According to r2SCAN+rVV10, non-polar orthorhombic (Pbcn) HfO2 with Sc on 12.5% of the cation sites and Nb on 12.5% of the cation sites (stress-free, one quasi-random Hf24Sc4Nb4O64 cell) has a mean Bader charge of Sc of 2.14 e, a mean Bader charge of Hf of 2.74 e, a mean Bader charge of Nb of 2.90 e and a mean Bader charge of O of -1.34 e.
According to rev-vdW-DF2 with spin-orbit coupling, a 4-layer stack of H-MoTe2 in AbA BcB AbA BcB stacking (sites labeled bottom to top, uppercase for anions, carriers induced equally by top and bottom gates, Fermi-Dirac occupations at 300 K, frozen geometry, potential in the vacuum above minus that below, each extrapolated to midway between the highest and lowest atoms) (remark: the same calculation in r2SCAN+rVV10 missed its lab check) has an electrostatic potential step with 3×10¹³ electrons per cm² of -38.9 mV.
At the harmonic transition-state theory on rev-vdW-DF2 level, Al(CH3)* dissociation into Al* and CH3* on Mo(321) (remark: this method missed its lab check on barriers) shows a log10 of the forward rate constant in s⁻¹ (200 °C) of 11.6, a log10 of the forward rate constant in s⁻¹ (300 °C) of 11.8, a log10 of the forward rate constant in s⁻¹ (400 °C) of 11.9 and a log10 of the backward rate constant in s⁻¹ (300 °C, per site at unit coverages) of 7.4.
According to r2SCAN+rVV10, tBuNH2 adsorbed on hydroxylated monoclinic ZrO2(-111), with 4.5 bridging OH per nm² (undissociated, 0.75 molecules/nm²) has a net Bader charge on the adsorbate of 0.05 e and a vacuum level shift on adsorption of -0.42 eV.
According to HSE06 on r2SCAN geometries, an O atom (bonded to 4 Zn at 1.91 to 2.02 Å) in amorphous In-Zn mixed oxide with a molar In-to-Zn ratio of 1:5 (quenched, defect-free, sample ID 2) (remark: such values missed their lab check; a learned potential made the glass) has a quadrupole coupling C_Q of ¹⁷O of 3.40 MHz.
At the transition-state theory on ωB97M-V//r2SCAN+rVV10 with a CCSD(T) cluster correction level, the etch step (*NH)(*O)2SiF + CH3F(g) → (*O)2SiF2···*NH(CH3) (CH3F adding across the Si-N back bond; NH in place of one of the site's O neighbours) on α-cristobalite SiO2(101) with 4.9 Q3 silanols per nm² (1.63 nm² surface cell) (remark: r2SCAN+rVV10 missed its lab check on barriers) shows a log10 of the rate of crossing the barrier in s⁻¹ (from the gas at 1 Torr, per free site, 25 °C) of -40.9, a log10 of the rate of crossing the barrier in s⁻¹ (from the gas at 1 Torr, per free site, 250 °C) of -22.7, a log10 of the rate of crossing the barrier in s⁻¹ (from the gas at 1 Torr, per free site, 600 °C) of -12.8, a log10 of the rate constant of crossing the barrier in s⁻¹ (from the adsorbed state, 25 °C) of -35.4, a log10 of the rate constant of crossing the barrier in s⁻¹ (from the adsorbed state, 250 °C) of -15.3 and a log10 of the rate constant of crossing the barrier in s⁻¹ (from the adsorbed state, 600 °C) of -4.6.
According to r2SCAN+rVV10//rev-vdW-DF2, the dissociation of adsorbed CHCHCH into adsorbed CHCHC and H on the Hf/N-terminated HfN(100) surface (remark: not checked against measurements; the program warned about an electronic state) has a reaction energy (each species adsorbed separately) of 0.67 eV.
According to transition-state theory on HSE06-D3(BJ)//r2SCAN+rVV10 with a ωB97M-V cluster correction, the reaction Ga(CH3)3(g) + H* → Ga(CH3)2* + CH4(g) (exchange with a surface group; the two bonds swap partners) at a surface Si atom on H:Si(110) surface (1.25 nm² supercell) (remark: not checked against measurements) has a log10 of the rate of crossing the barrier in s⁻¹ (from the gas at 1 Torr, per free site, 400 °C) of -8.7, a log10 of the rate of crossing the barrier in s⁻¹ (from the gas at 1 Torr, per free site, 600 °C) of -6.6, a log10 of the rate of crossing the barrier in s⁻¹ (from the gas at 1 Torr, per free site, 800 °C) of -5.3, a log10 of the rate of crossing the barrier in s⁻¹ (from the gas at 1 Torr, per free site, 1000 °C) of -4.3, a log10 of the rate constant of crossing the barrier in s⁻¹ (from the adsorbed state, 400 °C) of 0.1 and a log10 of the rate constant of crossing the barrier in s⁻¹ (from the adsorbed state, 600 °C) of 2.8.
According to r2SCAN, a vacancy of La next to a vacancy of O in hexagonal La2O3 (space group P-3m1) (in its lowest form at each charge) (remark: not checked against measurements) has a relaxation volume (charge -1, Fermi level at the valence band top) of 6.9 Å³, a relaxation volume (charge -1, Fermi level at the conduction band bottom) of 6.6 Å³, a slope of the formation energy with tensile biaxial strain in the (001) plane (charge -1, Fermi level at the valence band top) of -64 meV/%, a slope of the formation energy with tensile strain under uniaxial stress along [100] (charge -1, Fermi level at the valence band top, minimum over orientations) of -14 meV/% and a slope of the formation energy with tensile strain under uniaxial stress along [100] (charge -1, Fermi level at the valence band top, maximum over orientations) of -8 meV/%.
According to HSE06-D3(BJ)//r2SCAN+rVV10, the reaction O-Hf(OMe)3* + H2O → O-Hf(OH)(OMe)2* + MeOH (co-reactant's ligand exchange; following O-H* + Hf(OMe)4 → O-Hf(OMe)3* + MeOH; the grafted Hf is bonded to two O of the surface) on hydroxylated monoclinic HfO2(-111) surface with terminal and bridging OH densities of 2.3 and 2.3 nm⁻², respectively (1.31 nm² surface cell) (remark: not checked against measurements) has an adsorption energy before reaction (negative if bound) of -1.24 eV, a reaction energy (from the separated reactants to the separated products) of 0.15 eV, a reaction energy (from the separated reactants to the adsorbed products, before desorption) of -0.45 eV and a desorption energy of the gaseous product of 0.60 eV.
At the HSE06 on r2SCAN geometries level, an O atom (bonded to 4 In; 2.78 Å from the defect) at an O vacancy holding one H (charge +1; as H on metal; the missing O was bonded to 4 In; nearest metals In at 2.1 Å, In at 2.2 Å, In at 2.3 Å, In at 2.6 Å and In at 3.5 Å) in amorphous InGaZnO_x (In/Ga/Zn molar ratio 10/1/1) (remark: such values missed their lab check; a learned potential made the glass) shows a quadrupole coupling C_Q of ¹⁷O of 1.98 MHz.
At the ωB97M-V//ωB97X-D3(BJ) level, gaseous ScF2⁻ (anion of: scandium difluoride) shows a ground-state spin multiplicity of 1.